Computed values

optPBE-vdW gives Y2LuScS6 in C2/m an energy of mixing from YLuS3 and YScS3 in the Cmcm structure of -0.211 meV/atom.